Simulation summary

DFT (PBE) gives WVO4 (space group Cmmm) (-2% biaxial strain in the (001) plane) a volume of 10.3 Å³/atom.